DFT results

Cu2NiAg (R3m)
functional: PBEsol
in-plane ρλ product: 7.102 10⁻¹⁶ Ω m²
ρ$_0$ × λ (∥ c): 11.00 10⁻¹⁶ Ω m²

Hf$_2$TiC$_3$ (P$\bar{3}$m1)
functional: PBE
in-plane ρλ product: 26.67 10⁻¹⁶ Ω m²
ρ$_0$ × λ (∥ c): 23.98 10⁻¹⁶ Ω m²
Poisson's ratio from the Hill-averaged bulk and shear moduli: 0.203
speed of sound (longitudinal, polycrystalline): 6.784 km s⁻¹
transverse elastic wave velocity in the polycrystal: 4.141 km s⁻¹
Debye temperature (elastic): 598.3 K